First-principles data

CoSbSe in Pbca by r²SCAN+rVV10 -> volume 18.1 Å³/atom
Li$_3$RbCs$_3$Te$_3$ in P4/nmm by r²SCAN+rVV10 -> volume 39.2 Å³/atom